With transition-state theory on r²SCAN+rVV10, we obtain for the reaction Bi (adatom) + Ge (top layer) → Bi (top layer) + Ge (adatom) (an adatom's exchange into the top layer) on clean Si(001)-2×1, with its top layer of Ge (2.36 nm² cell) (remark: not checked against measurements) a log10 of the rate constant of crossing the barrier in s⁻¹ (400 °C) of 5.7, a log10 of the rate constant of crossing the barrier in s⁻¹ (600 °C) of 7.3, a log10 of the rate constant of crossing the barrier in s⁻¹ (800 °C) of 8.3 and a log10 of the rate constant of crossing the barrier in s⁻¹ (1000 °C) of 9.0.
With HSE06 on r²SCAN geometries, we obtain for an In atom (neighbours O at 2.07, 2.13, 2.19, 2.22, 2.25 and 2.36 Å; nearest metal Ga at 3.17 Å; 2.63 Å from the defect) at interstitial H (charge +1; as a hydroxyl; nearest metals Zn at 2.4 Å, In at 2.6 Å, In at 2.7 Å, In at 2.8 Å and In at 2.8 Å) in InGaZnO4 (amorphous, quench rate = 3 K/ps) (remark: such values missed their lab check, which had only other elements; a learned potential made the glass; the sign means little, as η is near 1) a quadrupole coupling C_Q of ¹¹⁵In of -223 MHz and a field-gradient asymmetry η of 0.93.
With ωB97X-D3(BJ), we obtain for gaseous CaBr⁺ (singlet, cation of: calcium monobromide) a zero-point energy of 0.023 eV and a harmonic wavenumber of 376 cm-1.
Calculations on NbBe12 (I4/mmm) (r2SCAN structure) with r²SCAN + spin-orbit coupling + Boltzmann transport with a constant mean free path (remark: the same calculation in r2SCAN missed its lab check) yield an ordinary weak-field Hall coefficient at 295 K (negative if electron-like) (field along a) of 3.11 ×10⁻¹⁰ m³/C, an ordinary weak-field Hall coefficient at 295 K (negative if electron-like) (field along c) of 7.43 ×10⁻¹⁰ m³/C and an ordinary weak-field Hall coefficient at 295 K (negative if electron-like) (averaged over directions) of 4.55 ×10⁻¹⁰ m³/C.
With HSE06 on r²SCAN geometries, we obtain for a Ga atom (bonded to 4 O at 1.83 to 1.91 Å) in amorphous In-Ga-Zn oxide (In:Ga:Zn = 3:1:2) (defect-free, quenched sample 5) (remark: such values missed their lab check; a learned potential made the glass) a quadrupole coupling C_Q of ⁷¹Ga of -14.0 MHz.
Calculations on the reaction HfCp(OMe)3 → C8H13HfO3* + H* (by C-H scission; HfCp(OMe)3 = (cyclopentadienyl)trimethoxohafnium) at a full inhibitor layer of acetic acid (bound by AcOH → C2H3O2* + ½ H2; 7.6 per nm²), less one molecule per cell, on bare Ru(0001) (1.57 nm² cell, gas at 10 Pa) with transition-state theory on r²SCAN+rVV10 (remark: not checked against measurements; with estimated vibrations) yield a Arrhenius activation energy of the reaction from the adsorbed state (250 °C) of 1.35 eV, a log10 of the prefactor of the reaction from the adsorbed state in s⁻¹ (250 °C) of 8.4, a log10 of the rate constant of the reaction from the adsorbed state in s⁻¹ (250 °C) of -4.6, a log10 of the reverse rate constant in s⁻¹ (250 °C) of 9.0 and a log10 of the reaction probability per collision (250 °C) of -15.5.
Calculations on the etch step (*Si)GeBr3 + HF(g) + H2O(g) → *SiH + GeBr3F(g) + H2O(g) (HF breaking the last Ge-Si back bond, with H2O as the proton's relay) on H-covered Si(111) with one adatom bound to each topmost Si (supercell cross-section 1.15 nm²) with transition-state theory on HSE06-D3(BJ)//r²SCAN+rVV10 (remark: r2SCAN+rVV10 missed its lab check on barriers) yield a log10 of the rate constant of crossing the barrier in s⁻¹ (from the adsorbed state, 25 °C) of -38.4, a log10 of the rate constant of crossing the barrier in s⁻¹ (from the adsorbed state, 250 °C) of -17.3 and a log10 of the rate constant of crossing the barrier in s⁻¹ (from the adsorbed state, 600 °C) of -6.0.
With r²SCAN + spin-orbit coupling + Boltzmann transport with a constant relaxation time, we obtain for Pt2CdZn (P4/mmm) (r2SCAN structure) (remark: the same calculation in r2SCAN missed its lab check on Hall coefficients for a constant mean free path) an ordinary weak-field Hall coefficient at 295 K (negative if electron-like) (field along a) of 0.052 ×10⁻¹⁰ m³/C, an ordinary weak-field Hall coefficient at 295 K (negative if electron-like) (field along c) of 1.46 ×10⁻¹⁰ m³/C and an ordinary weak-field Hall coefficient at 295 K (negative if electron-like) (averaged over directions) of 0.522 ×10⁻¹⁰ m³/C.
Calculations on an isolated 1.17 nm thick (110) slab of Ta (#229) (number of atomic layers N = 5) with PBEsol + non-self-consistent spin-orbit coupling on rescaled r²SCAN geometries yield a density of states at the Fermi level of 1.35 states/(eV atom).
With r²SCAN+rVV10, we obtain for the reaction N-H* + Hf(NMe2)4 → N-Hf(NMe2)3* + HNMe2 (Hf(NMe2)4 = tetrakis(dimethylamido)hafnium) at a full inhibitor layer of trichloro(propyl)silane (bound by Si(nPr)Cl3 + H* → SiC3H7Cl2* + HCl; 2.6 per nm²) on amorphous Si3N4 surface with 4.3 NH2 nm⁻² and 4.3 NH nm⁻² (simulation cell cross-section 1.16 nm²) (remark: not checked against measurements; its edge-sharing tetrahedra may be unusually reactive; one patch of a glass that a learned potential made; the slab has a lower form) a reaction energy (from the separated reactants to the adsorbed products) of 1.09 eV.
Calculations on an N atom (in C4H12N2Zr; bonded to 2 C and Zr; one of 2 alike) of the adsorbed product of the step O-H* + O-Zr(NMe2)3* → (O)2Zr(NMe2)2* + HNMe2 (earlier: Zr(NMe2)4 binds at O-H and loses NMe2 as HNMe2) on amorphous SiO2 with 4.1 OH groups/nm² (at a coverage of 0.69/nm²) with HSE06 ΔSCF on r²SCAN+rVV10 geometries (remark: not checked against measurements; one small patch, and a learned potential made the glass; the surface is metastable, as it has a lower form; the product may have lower forms) yield a core-level N 1s binding-energy shift (relative to N bonded to 2 C and Zr in gaseous Zr(NMe2)4) of 0.62 eV.
Calculations on C2H4/IrSi(011), Si-terminated (axes b < a < c) (cell cross-section 1.57 nm^2) with rev-vdW-DF2 (remark: not checked against measurements) yield a mean adsorption energy per adsorbate (negative if bound) (0.6 per nm²) of -1.16 eV, a mean adsorption energy per adsorbate (negative if bound) (4.4 per nm²) of -1.29 eV and a mean adsorption energy per adsorbate (negative if bound) (5.1 per nm²) of -1.31 eV.
Calculations on an In atom (with a share of the trapped electrons; neighbours O at 2.14, 2.24, 2.37, 2.41 and 2.47 Å; nearest metal In at 2.72 Å; 2.52 Å from the defect) at an O vacancy holding one H (charge -1; as H on metal; the missing O was bonded to 2 In and 2 Ga; nearest metals Ga at 1.9 Å, Ga at 2.4 Å, In at 2.5 Å, In at 2.6 Å and In at 2.7 Å) in amorphous In-Ga oxide (In:Ga = 1:2) with r²SCAN ΔSCF (remark: not checked against measurements; a learned potential made the glass; metals trap two of the electrons, and in HSE06 such forms are almost never as stable as charge +1; without the cell's charged background, about 0.2 eV higher per unit of positive charge) yield a core-level In 3d binding-energy shift (relative to its element's mean in the defect-free film) of 0.08 eV.
With HSE06-D3(BJ)//r²SCAN+rVV10 with a CCSD(T) cluster correction, we obtain for the etch step (*C)3SiH + HCl(g) → (*C)3SiCl + H2(g) (HCl replacing H) on (0001) face of 4H-SiC with one hydrogen atom bonded to every surface silicon atom (supercell cross-section 0.98 nm²) (remark: not checked against measurements; on the hexagonally stacked one of this polytype's two terraces) an adsorption energy before reaction (negative if bound) of -0.12 eV, a reaction energy (from the separated reactants to the separated products) of -0.96 eV, a reaction energy (from the separated reactants to the adsorbed products, before desorption) of -1.00 eV and a desorption energy of the gaseous product of 0.04 eV.
Calculations on Al-doped 4H-SiC (P6₃mc, 3.0×10²¹ cm⁻³, 6.25% of C sites substituted) (uncharged dopants in a regular array, each on a hexagonal site next to 4 silicon atoms, r2SCAN lattice as before doping, 3m symmetry at the dopant, SOC ignored) with HSE06 on r²SCAN geometries (remark: not checked against measurements; another form is close in energy, and other methods may prefer it) yield a computed mean energy of the third-lowest majority-spin impurity band in the gap (above the valence band edge) of 2.14 eV, a computed bottom of the third-lowest majority-spin impurity band in the gap (above the valence band edge) of 1.18 eV, a computed top of the third-lowest majority-spin impurity band in the gap (above the valence band edge) of 2.80 eV, a filling of the third-lowest majority-spin impurity band in the gap of 94 %, a share on Al of the third-lowest majority-spin impurity band in the gap of 24 % and a share on Al's neighbors of the third-lowest majority-spin impurity band in the gap of 37 %.
Calculations on AsH3 adsorbed on AlN(0001), with NH2 on three in four of the top Al atoms and NH3 on the rest (coverage 1.00 per nm², intact) with rev-vdW-DF2//r²SCAN+rVV10 (remark: not checked against measurements; the slab has an unscreened polarization field) yield an adsorption energy (negative if bound) of -0.20 eV.
Calculations on a T-phase (P4mm) PbTiO3 (001) layer between two grounded Al (001) contacts (17 cation planes thick, ending in TiO2, fcc Al strained to fit the film, abrupt single-domain model) with spin-polarized r²SCAN+rVV10 on geometries relaxed without spin (remark: the same calculation in r2SCAN+rVV10 missed its lab check; sensitive to the k-mesh; carriers spilled into the film in r2SCAN+rVV10, so barriers and fields reflect a pinned band edge, not the interface; includes any change in the interface's bonding) yield a change in the electron barrier on polarization switching (pointing away from the electrode minus toward it) of 0.11 eV.
Calculations on a Ga atom (bonded to 4 O; 3.16 Å from the defect) at interstitial H (charge +1; as a hydroxyl; nearest metals In at 2.7 Å, Ga at 2.7 Å, In at 2.8 Å, In at 2.8 Å and Ga at 3.2 Å) in amorphous In-Ga-Zn oxide (In:Ga:Zn = 4:2:3) with HSE06 on r²SCAN geometries (remark: such values missed their lab check; a learned potential made the glass) yield a quadrupole coupling C_Q of ⁷¹Ga of 16.1 MHz.
Calculations on an In atom (bonded to 5 O at 2.08 to 2.18 Å) in amorphous In-Ga oxide (In:Ga = 3:1) (defect-free, quenched sample 4) with DFT (r2SCAN) (remark: such values missed their lab check, which had only other elements; a learned potential made the glass) yield a quadrupole coupling C_Q of ¹¹⁵In of 182 MHz and a field-gradient asymmetry η of 0.45.
With rev-vdW-DF2, we obtain for SiCl3I* → SiCl3* + I* on the Si-terminated (10-11) surface of hexagonal MoSi2 (remark: this method missed its lab check) an activation barrier from the adsorbed reactant of 0.32 eV and an energy of the transition state relative to the gas-phase reactant of -0.22 eV.
With r²SCAN+rVV10, we obtain for rocksalt MgO with 1 Mg replaced by Be in a supercell of 16 formula units ((111) film coherently strained by +1% in plane, Cm space group) (remark: not checked against measurements) a strain energy relative to the stress-free cell of 4.3 meV per formula unit and a mean in-plane stress (positive if tensile) of 3.8 GPa.
With rev-vdW-DF2//r²SCAN+rVV10, we obtain for the reaction O-[C5H13O2Si]* + Hf(NMe2)4 → O-Hf(NMe2)3* + [C5H13O2Si]NMe2 (Hf(NMe2)4 = tetrakis(dimethylamido)hafnium) at a full inhibitor layer of trimethoxy(propyl)silane (bound by Si(nPr)(OMe)3 + H* → SiC5H13O2* + CH4O; 1.6 per nm²) on amorphous Ta2O5 with 4.7 OH/nm² (simulation cell cross-section 1.27 nm²) (remark: not checked against measurements; an unconfirmed saddle; one patch of a glass that a learned potential made; the slab has a lower form) a transition-state energy (relative to the separated reactants) of 1.10 eV and an activation barrier (from the adsorbed state) of 1.89 eV.
With PBE0-D3(BJ)//ωB97X-D3(BJ), we obtain for the gas-phase dissociative ionization e⁻ + MoOCl(NH2) → MoO(NH2)⁺ + Cl + 2 e⁻ (remark: not checked against measurements; a ground state's spin is unsure) a thermochemical threshold energy at 0 K of 12.04 eV.
Calculations on a Hf atom (in C5H6HfO; bonded to O and 5 C, and to 3 O of the surface) of the adsorbed product of the step (O)2Hf(C5H5)(NMe2)* + H2O → (O)2Hf(C5H5)(OH)* + HNMe2 (earlier: HfCp(NMe2)3 binds at O-H and loses NMe2 as HNMe2, then the grafted group loses NMe2 as HNMe2 to another O-H) on hydroxylated (-111) surface of monoclinic HfO2 with 2.3 terminal and 2.3 bridging OH groups per nm² (at a coverage of 0.76/nm²) with r²SCAN on r²SCAN+rVV10 geometries (remark: the product may have lower forms) yield a Bader charge of Hf (ground state) of 2.46 e, a Bader charge of Hf (with the core hole, counting its charge) of 2.51 e and an adsorbate's gain of Bader electrons with the core hole (which overstates the charge transfer) of 0.51.